DFT results

* Al2 As1 In1 P2 (space group P3m1): PW91 atomic volume 23.8 Å^3/atom
* CdZnNCl (space group P3m1): PBE+D3(BJ) (remark: doubtful) isotropic shear modulus μ (Hill approximation) 4.59 GPa, E_Hill 13.33 GPa, C11 75.11 GPa, C12 72.30 GPa, C13 19.27 GPa, C33 61.72 GPa
* Ga1 S1 Se1 Tl1, 2D form: HSEsol (remark: doubtful) ionization potential 6.17 eV
* Mn3ZnC (space group Pm-3m), spins alternating (111) planes: GGA-PBEsol density 7.470 g/cm3, mean nearest-neighbor separation 2.040 Å
* La1 Nb1 O8 Si2 (space group I-4m2): GGA-PBE calculated direct gap Eg,dir 2.353 eV
* ordered FeGe0.5Si0.5 (space group P21): MACE-MPA-0 (machine-learned potential) atomic volume 11.7 Å^3/atom
* Zr3Si2O10 (space group C2/m): MACE-MPA-0 (machine-learned potential) lowest zone-center optical phonon frequency (negative if imaginary) 51.31 cm^-1
* La1 Si1 Ti1 (space group I41md): MACE-MPA-0 (machine-learned potential) atomic volume 24.0 Å^3/atom